DFT results

InGaZnO4 in a low-density amorphous state at 5.24 g/cm³, Zn atom (bonded to 5 O; 2.88 Å from the defect) at interstitial H (charge +1; as a hydroxyl; nearest metals Ga at 2.4 Å, Zn at 2.7 Å, Zn at 2.9 Å, Zn at 2.9 Å and Ga at 3.1 Å); LAK on r²SCAN geometries (remark: such values missed their lab check; a learned potential made the glass); nuclear quadrupole coupling constant C_Q of ⁶⁷Zn 27.3 MHz